formula  symmetry  system  theory  true axial stress σt under 1% tensile strain [GPa]  true axial stress σt under 2.5% tensile strain [GPa]  true axial stress σt under 5% tensile strain [GPa]  true axial stress σt under 7.5% tensile strain [GPa]  true axial stress σt under 10% tensile strain [GPa]  true axial stress σt under 12.5% tensile strain [GPa]
cadmium(II) sulfide  F-43m  [100] tensile deformation with full transverse and shear relaxation  PBEsol  0.29  0.75  1.61  2.63  3.74  4.99